According to HSEsol, a (11-20)-oriented slab of Pt7Ni2 (around 7 Å thick, {211} surface in the parent cubic setting, substitutional Ir on the outermost Pt sites) (remark: doubtful) has a workfunction of 5.4 eV.